Calculated properties

RPBE gives ZrN (space group Fm-3m) (in biaxial tension in (110), equal strains in the plane, free along its normal) (remark: past the first instability in r2SCAN) a mean in-plane true stress σ_∥ (biaxial ε = 22%) of 45.4 GPa, a mean in-plane true stress σ_∥ (biaxial ε = 24%) of 45.7 GPa, a mean in-plane true stress σ_∥ (biaxial ε = 26%) of 45.6 GPa, a mean in-plane true stress σ_∥ (biaxial ε = 28%) of 44.9 GPa and a mean in-plane true stress σ_∥ (biaxial ε = 30%) of 44.1 GPa. r2SCAN ΔSCF on r2SCAN+rVV10 geometries gives an F atom (bonded to S, and to Rh of the surface; one of 2 alike) of intact adsorbed SF4 on clean (111) surface of rhodium (adsorbate coverage of 1.01 per nm²) (remark: not checked against measurements) a ΔE_B(F 1s) + Φ(adsorbate-free surface), relative to gaseous SF4 F bonded to S at 1.66 Å of -3.72 eV, an initial-state part of the F 1s shift (relative to F bonded to S in gaseous SF4, F-S 1.66 Å, after adding the adsorbate-free surface's work function) of -0.04 eV and a final-state (screening) part of the F 1s shift (relative to F bonded to S in gaseous SF4, F-S 1.66 Å, after adding the adsorbate-free surface's work function) of -3.68 eV. HISS gives a silicon vacancy with 2 added hydrogen atoms near the interface of Si4O5N2 on silicon(001) (d_int = 1.0 Å (in Si, from interface #1)) (remark: one site in one model; one charge is only metastable; includes a wider rearrangement of the stack; the same calculation in HSE06 missed its lab check) a thermodynamic charge-state transition energy (+2/0) from the top of the silicon valence band of -0.17 eV, a thermodynamic charge-state transition energy (+1/0) from the top of the silicon valence band of -0.25 eV, a thermodynamic charge-state transition energy (0/-1) from the top of the silicon valence band of 2.15 eV and a thermodynamic charge-state transition energy (0/-2) from the top of the silicon valence band of 2.01 eV. HISS + transition-state theory with r2SCAN prefactors predicts that interstitial O in amorphous In-Ga-Zn oxide (In:Ga:Zn = 10:1:1) (mean over sites) (remark: a learned potential made the glass; not checked against measurements; it may sooner change its charge at most sites; a lower hop is often missed) has a log10 of the lowest-barrier hop rate per second, charge -2, spare oxide ion moving on, at 100 °C of 0.2, a log10 of the lowest-barrier hop rate per second, charge -2, spare oxide ion moving on, at 250 °C of 3.9 and a log10 of the lowest-barrier hop rate per second, charge -2, spare oxide ion moving on, at 400 °C of 5.9. HSE06 ΔSCF on r2SCAN+rVV10 geometries gives an F atom (bonded to Xe, and to Ga of the surface) of intact adsorbed XeF2 on clean GaN(10-10) (adsorbate coverage of 1.01 per nm²) (remark: its lab check passed, but had no case like this; at best metastable, as a reacted form is lower; less sure, as electrons probably drifted into a level that the hole pulls down) a F 1s core-level binding energy (CLBE, from the surface's pre-adsorption vacuum level, aligned to one measured peak) of 689.74 eV. rev-vdW-DF2 gives the band of the antisymmetric deformation of CH3 bonded to N (mixed with the umbrella of CH3 bonded to N; the higher in wavenumber of 2 such; 2 modes per cell) at the reacting site before the step NMe2* + H* → HNMe2 (earlier: HNMe2 dissociates at a bond to H) on clean (0001) surface of ruthenium (simulation cell of 1.0 nm²) (remark: not checked against measurements) an infrared intensity I_⊥ (per cell, field perpendicular to the surface plane) of 3.2 km/mol. r2SCAN gives the recoil ejection of H from the surface of Si(110), with one H on each top Si atom, then modified (added HF: 1.6 per nm²) (kick along the outward normal to the H atom, which has 1 H-Si bond to the surface and lies 0.71 Å below the highest atom, 1.25 nm² cell at 0 K) (remark: Bader's method divides the host's own bonds unreliably) a mean partial charge from Bader analysis on the silicon attached to it before momentum transfer of 2.10 e. r2SCAN+rVV10 predicts that an unsupported (010) thin film of β-phase (C2/m) Ga2O3 with a thickness of 10 cation layers (orientation given for a 12.2 × 3.0 × 5.8 Å bulk cell, 2 × 2 nitrogen atoms replacing 2 × 3 oxygen atoms per 69 Å² cell on each face) (remark: not checked against measurements; it may have no barrier to the lower form; only metastable) has a Δd_1,2/d_bulk (cation layers counted from the higher-vacuum-level face) of -10.9 %, a Δd_2,3/d_bulk (cation layers counted from the higher-vacuum-level face) of 16.7 %, a Δd_3,4/d_bulk (cation layers counted from the higher-vacuum-level face) of -7.0 %, a Δd_4,5/d_bulk (cation layers counted from the higher-vacuum-level face) of 4.2 %, a Δd_5,6/d_bulk (cation layers counted from the higher-vacuum-level face) of -2.7 % and a Δd_6,7/d_bulk (cation layers counted from the higher-vacuum-level face) of 3.4 %. HSE06 on r2SCAN+rVV10 geometries predicts that indium- and lutetium-codoped wurtzite AlN, with 8.33% and 8.33% of cation sites occupied, respectively (no applied stress, one quasirandom Al40In4Lu4N48 supercell, single-domain homogeneous reversal by way of the h-BN-type structure) (remark: not checked against measurements) has an energy barrier to polarisation reversal, ΔE_b of 253.0 meV per formula unit. LC-ωPBE-D3(BJ)/SMD//B3LYP-D4 predicts that Al-P bond oxidation in an aqueous medium with H2O2 as the oxidizing agent (AlP represented by an Al(OH)2(H2O)-PH2 cluster) (3 additional explicit water molecules, 1 M etchant, stepwise oxidation, alternative to the lowest pathway found) (remark: this method missed its lab check; the metal has fewer neighbors than in many solids, so may react far more easily than its film; the metal may hold too few waters; ωB97M-V's barriers on metals are below measured ones) has an effective activation Gibbs energy at 25 °C (maximum rise above the lowest preceding minimum, reactants included) of 95.8 kJ/mol. RPBE on r2SCAN+rVV10 geometries gives a wurtzite Al0.67Sc0.33N(0001) capacitor with short-circuited Pt(111) electrodes (8 cation planes thick, ordered alloy with zigzag chains of the rarer cation, fcc Pt strained to fit the film, abrupt single-domain model, with 1 N removed and 1 O added for each outermost cation at its top interface, at the bottom electrode) (remark: the same calculation in r2SCAN+rVV10 missed its lab check; a band edge is near the Fermi level in r2SCAN+rVV10, so carriers may spill into the film; includes any change in the interface's bonding) a change in the interfacial barrier E_C − E_F on ferroelectric switching (P away from minus toward the electrode) of -0.60 eV. TASK on r2SCAN+rVV10 geometries predicts that a zero-bias junction of FE Hf0.5Zr0.5O2(001) (Pca2_1) with Ti-terminated TiN(111) on both sides (8 cation layers, ordered alloy, rock-salt TiN pseudomorphic to the film, abrupt, single domain, P = 0 for cubic fluorite, electrode metal of the first plane at the top interface substituted by Al, P pointing away from the top interface) (remark: the same calculation in HSE06 missed its lab check; the film became distorted at an interface) has an electron SBH at the interface on the tail side of the polarization vector of 1.07 eV, an electron Schottky barrier height with polarization pointing toward the interface of 0.48 eV, a depth of the valence-band maximum below the electrode Fermi level (P away from the interface) of 4.24 eV and a hole SBH at the interface on the head side of the polarization vector of 4.83 eV. RPBE gives diffusion of Ta-site Zn via Ta vacancies in body-centered cubic Ta (path: the lowest for long-range travel) a migration energy barrier of 0.83 eV. r2SCAN gives the Ga_{Zr}-Ga_{Zr} complex in m-ZrO2 (charge 0, atom: O with 1 O at 1.50 Å, 1 Ga at 1.91 Å and 1 Zr at 2.78 Å, 1.9 Å from the defect) a QTAIM atomic charge of O in the ground state of -0.69 e and a defect-induced change in the Bader charge on oxygen of 0.61 e. LAK ΔSCF on r2SCAN geometries gives an O atom (neighbours Ga at 1.83 Å (which has 4 O), Zn at 1.94 Å (4 O), In at 2.35 Å (6 O), In at 2.50 Å (6 O); 2.53 Å from the defect) at an O vacancy (charge +2; the missing O was bonded to 2 In and 1 Ga; nearest metals Ga at 2.3 Å, In at 2.5 Å, In at 2.6 Å, Zn at 2.9 Å and In at 3.1 Å) in amorphous In-Ga-Zn oxide (In:Ga:Zn = 3:2:1) (remark: not checked against measurements; a learned potential made the glass; without the cell's charged background, about 0.2 eV higher per unit of positive charge) an O 1s core-level binding energy shift relative to the O average in the defect-free film of 0.37 eV. r2SCAN gives HfO2 (space group Pca2_1, orthorhombic) (polar orthorhombic cell, lattice parameters b < c < a, [100] uniaxial tension, remaining stresses fully relaxed) a minimum phonon frequency over q-points commensurate with a small supercell at a tensile strain of 4.4% (excluding acoustic modes at Γ, imaginary given as negative) of 2.89 THz. HSE06 predicts that Cr_{Ti} in anatase TiO2 (space group I4_1/amd, tetragonal) (charge 0, spin 1, about C2v symmetry, nucleus: Cr with 6 O at 1.77 to 2.06 Å, part of the defect and with the most spin) has an integrated spin magnetization in the atom's Voronoi volume of 2.003 electrons, a local s-channel spin population (PAW-sphere projection) of 0.017 electrons, an integrated p spin density inside the atomic PAW sphere of 0.021 electrons and a d-projected spin magnetization within the atom's PAW sphere of 1.989 electrons. HSE06 predicts that the Be_{B}-V_{N} complex in hexagonal BN (at the measured lattice, charge -1, spin 1/2, about C2v symmetry, nucleus: B with 3 N at 1.43 to 1.44 Å, 2.47 Å from the atom with the most spin) (remark: in a test radical the isotropic part was over 25% off the all-electron value) has an isotropic component of the boron-11 hyperfine interaction of 4.39 MHz and an A_dip(¹¹B) (A∥ = A_iso + 2A_dip) of 3.43 MHz. r2SCAN predicts that S-doped AlAs (F-43m, 6.8×10²⁰ cm⁻³, 3.12% of As sites substituted) (neutral dopants on a regular lattice, r2SCAN cell of the dopant-free crystal, SOC off) (remark: not checked against measurements) has a ΔE_VBM (doped minus undoped, host cores aligned) of -0.057 eV, a valence-band-edge spectral weight after doping of 97 %, a percentage contribution of sulfur to the valence band maximum (VBM) of 0.8 %, a doping-induced conduction band edge shift (aligned at the host cores) of -0.048 eV, a remaining spectral weight at the bottom of the conduction band of 97 % and a S share of the CB edge of 3.2 %. rev-vdW-DF2 predicts that the reaction Si2H6* → 2 SiH3* on Ir(111) precovered with 3.1 acac per nm² (1.61 nm² cell, acac: acetylacetonate) (remark: not checked against measurements; it may split as it lands; a bond is so stretched that an adsorbate may be little more than its pieces; the layer rearranges into a higher form than its reference, and a lower one may exist; the layer has a lower arrangement that the search missed; the search may have missed a lower arrangement of the layer) has a reaction energy for separately adsorbed reactants and products of -3.19 eV. r2SCAN+rVV10 gives the reaction ZrCp(NMe2)3 → Zr(C5H5)(NMe2)2* + NMe2* (dissociative adsorption) on bare wurtzite ZnO(10-10) (1.34 nm² cell) a change in the pre-reaction adsorption energy on including ZPE of 0.05 eV and a ZPE contribution to the overall reaction energy, from the separated reactants to the product of -0.03 eV. HISS predicts that Y_{C} in C (space group Fd-3m, cubic) (N↑ − N↓ equivalent to 1 μB at q = +2 and 0 μB at q = +1) (remark: may be a broken-symmetry spin state; the spin is unsure; such values missed their lab check) has a relaxation energy in charge state +2, from the equilibrium geometry of charge state +1 of 0.38 eV, a Huang–Rhys factor in charge state +2, starting from the geometry of charge state +1 of 15, an effective phonon energy at charge +2, +2/+1 configuration coordinate of 25 meV, a relaxation energy in charge state +1, from the equilibrium geometry of charge state +2 of 0.32 eV, a Huang–Rhys factor in charge state +1, starting from the geometry of charge state +2 of 13 and an effective phonon energy at charge +1, +2/+1 configuration coordinate of 25 meV. PBEsol on HSE06 geometries gives the Al_{Si}-Ti_{Si} complex in β-Si3N4 (charge 0, spin 1/2, about C1 symmetry, nucleus: Si with 4 N at 1.72 to 1.77 Å, 1.77 Å from the atom with the most spin, the higher in isotropic coupling's size of 2 such) (remark: the isotropic part lacks core polarization) an isotropic part of the ²⁹Si hyperfine tensor of 15.8 MHz and a ²⁹Si dipolar hyperfine coupling T (A∥ = a_iso + 2T) of 0.20 MHz. scalar-relativistic r2SCAN predicts that an isolated pair of neutral La and Re atoms (lowest electronic state found) has a gap from the lowest to the next electron configuration found with the atoms 0.5 Å apart of 0.03 eV, a gap from the lowest to the next electron configuration found with the atoms 0.6 Å apart of 0.13 eV, a gap from the lowest to the next electron configuration found with the atoms 0.7 Å apart of 0.13 eV, a gap from the lowest to the next electron configuration found with the atoms 0.8 Å apart of 0.45 eV, a gap from the lowest to the next electron configuration found with the atoms 0.9 Å apart of 0.46 eV and a gap from the lowest to the next electron configuration found with the atoms 1 Å apart of 0.46 eV. PBEsol gives NbC (space group Fm-3m, cubic) ([110] tensile deformation with full transverse and shear relaxation) (remark: the same calculation in r2SCAN missed its lab check; in r2SCAN an instability sets in before the peak) an ideal tensile strength σ_ideal at the first Cauchy stress maximum of 62.8 GPa. r2SCAN on r2SCAN+rVV10 geometries predicts that a surface In atom (bonded to 4 O, and to F of the adsorbate; 0.8 Å below the adsorbate-free surface's top heavy atom; one of 2 alike) beside reacted NF3 (split into NO (with O from the slab, on O) and 3 × F (on In)) on pristine bixbyite-type In2O3(111) (adsorbate coverage of 0.56 per nm²) (remark: other products may be lower) has an atoms-in-molecules (AIM) charge on In in the ground state of 1.94 e, a q_Bader(In) with the core hole (hole charge included) of 2.37 e and a range (max − min) of In 3d5/2 shifts over like atoms in the initial-state approximation of 0.35 eV. RPBE//rev-vdW-DF2 gives SiH2Cl2(ads) → SiHCl2(ads) + H(ads) on Si-terminated tetragonal WSi2(112), N(CH3)2-precovered at 4.0 nm⁻² (A = 1.24 nm²) (remark: not checked against measurements) a reaction energy for separately adsorbed reactants and products of 0.28 eV. rev-vdW-DF2 predicts that an ordered monolayer of the carboxylic acid C3H6O2 (R-COOH → RCOO* + ½ H2, R = ethyl) on (111) face of bare gold (2-molecule cell, 5.49 molecules/nm²) (remark: this kind of calculation missed its lab check; without the herringbone reconstruction) has a monolayer thickness (top atom of the uncoated surface to top atom of the molecules, excluding H) of 4.5 Å. TASK on r2SCAN geometries predicts that F-43m GaAs with [Sn_As] = 1.4×10²¹ cm⁻³ (6.25% of As sites) (neutral dopants on a regular lattice, r2SCAN cell of the dopant-free crystal, SOC off) (remark: the same calculation in HSE06 missed its lab check; the mass is rough, as the band is strongly mixed) has a hole optical effective mass of 0.415 m_0 and a Drude plasma frequency of 2.14 eV. DD-r2SCAN gives the Al_{Zn}-V_{Zn} complex in InGaZnO4 (space group P2/m, monoclinic) (cation-ordered cell, M = 1 μB at charge +2, M = 0 μB at charge +1) (remark: one charge is never the lowest (negative U); from an extrapolated curve; such barriers missed their lab check, and real ones can be far lower) a classical activation energy for hole capture at charge +1, from the CC diagram of 0.01 eV. ωB97M-V//r2SCAN+rVV10 gives MeOH adsorbed on amorphous Ta2O5 with 4.7 OH per nm² (coverage 0.79 per nm², intact) (remark: not checked against measurements; one small patch, and a learned potential made the glass; the surface is metastable, as it has a lower form) an E_slab+ads − E_slab − E_ads,free of -1.08 eV. collision-limit rate theory on ωB97M-V//ωB97X-D3(BJ) gives the gas-phase protolysis Co(acac)2 + H2O2 → Co(acac)(OOH) + Hacac (Hacac: acetylacetone (enol), acac: acetylacetonate) (remark: this method missed its lab check on rates; no saddle was found, and the real rate may be far lower) a log10 of an upper limit on the rate constant (cm³ molecule⁻¹ s⁻¹) at 100 °C in the high-pressure limit of -21.7, a log10 of an upper limit on the rate constant (cm³ molecule⁻¹ s⁻¹) at 200 °C in the high-pressure limit of -18.6, a log10 of an upper limit on the rate constant (cm³ molecule⁻¹ s⁻¹) at 300 °C in the high-pressure limit of -16.6 and a log10 of an upper limit on the rate constant (cm³ molecule⁻¹ s⁻¹) at 400 °C in the high-pressure limit of -15.2.